Calculated properties

[r²SCAN] ZrMo3N2 in No. 38, at 15 GPa: density of electronic states g(E) within roughly 0.2 eV on either side of the Fermi level = 0.545 states/eV per atom
[LDA] ZrTe2 in No. 164, (0001) in-plane biaxial strain of +3%, no out-of-plane cell relaxation: density of electronic states g(E) within roughly 0.2 eV on either side of the Fermi level = 0.282 states/eV per atom, mean Fermi velocity ⟨vF⟩ = 4.367 10⁵ m/s, ΔE vs. the undeformed cell = 15.06 meV/atom, average in-plane stress (tensile positive) = 2.703 GPa
[GGA-PBE] MnS2 in No. 58: density of electronic states g(E) within roughly 0.2 eV on either side of the Fermi level = 0.294 states/eV per atom, highest spin magnetic moment among all atomic sites = 1.288 Bohr magnetons [observed: MnS2 (Pa-3): ordered moment = 5 μB (for Mn, 4.2 K)]
[GGA-PBE] WTaSe4, 2D form: density of electronic states g(E) within roughly 0.2 eV on either side of the Fermi level = 0.554 states/eV per atom
[GGA-PBEsol] Ir4TiNb in No. 216, at the lattice parameters of ZrTiIr4: density of electronic states g(E) within roughly 0.2 eV on either side of the Fermi level = 1.367 states/eV per atom
[LAK] SnIn2Bi3Au3 in No. 156: density of electronic states g(E) within roughly 0.2 eV on either side of the Fermi level = 0.367 states/eV per atom
[rev-vdW-DF2] ReWS2Se2 in No. 187, (0001) in-plane biaxial strain of +2.25%, no out-of-plane cell relaxation: density of electronic states g(E) within roughly 0.2 eV on either side of the Fermi level = 0.536 states/eV per atom, ΔE vs. the undeformed cell = 10.96 meV/atom, average in-plane stress (tensile positive) = 3.832 GPa
[optB88-vdW] MoW3 in No. 166, under biaxial strain of +2% in the (0001) plane: density of electronic states g(E) within roughly 0.2 eV on either side of the Fermi level = 0.525 states/eV per atom, mean Fermi velocity ⟨vF⟩ = 7.533 10⁵ m/s
[GGA-PBEsol] ε-W2C, under biaxial strain of +2.4% in the (10-10) plane: density of electronic states g(E) within roughly 0.2 eV on either side of the Fermi level = 0.606 states/eV per atom, ΔE vs. the undeformed cell = 27.03 meV/atom, average in-plane stress (tensile positive) = 13.98 GPa
[PBEsol+SOC] ZrN in P63/mmc, -0.5% uniaxial strain along [0001]: density of electronic states g(E) within roughly 0.2 eV on either side of the Fermi level = 0.362 states/eV per atom, mean Fermi velocity ⟨vF⟩ = 4.651 10⁵ m/s
[r²SCAN] Co2NCl in No. 156, at the lattice parameters of Co2NBr: density of electronic states g(E) within roughly 0.2 eV on either side of the Fermi level = 0.661 states/eV per atom, mean Fermi velocity ⟨vF⟩ = 1.903 10⁵ m/s, DOS spin polarization near EF = 45.51 %, highest spin magnetic moment among all atomic sites = 2.071 Bohr magnetons
[rev-vdW-DF2] RuCoSi2 in P21: density of electronic states g(E) within roughly 0.2 eV on either side of the Fermi level = 0.630 states/eV per atom, DOS spin polarization near EF = -10.58 %, highest spin magnetic moment among all atomic sites = 0.508 Bohr magnetons
[GGA-PBE] CdSiAs2 in No. 160, under biaxial strain of -1.2% in the (0001) plane: density of electronic states g(E) within roughly 0.2 eV on either side of the Fermi level = 0.304 states/eV per atom
[r²SCAN] Al4Ni3 in No. 12, +2% axial strain in the [010] direction: density of electronic states g(E) within roughly 0.2 eV on either side of the Fermi level = 0.473 states/eV per atom
[r²SCAN] NbW2Mo3 in C2/m, +1.6% biaxial strain in the (010) plane: density of electronic states g(E) within roughly 0.2 eV on either side of the Fermi level = 0.438 states/eV per atom, ΔE vs. the undeformed cell = 10.21 meV/atom, average in-plane stress (tensile positive) = 6.382 GPa
[GGA-PBEsol] Zr5Al2C3 in R-3m, +1.6% biaxial strain in the (11-20) plane, other dimensions held: density of electronic states g(E) within roughly 0.2 eV on either side of the Fermi level = 0.310 states/eV per atom, ΔE vs. the undeformed cell = 8.565 meV/atom, average in-plane stress (tensile positive) = 5.105 GPa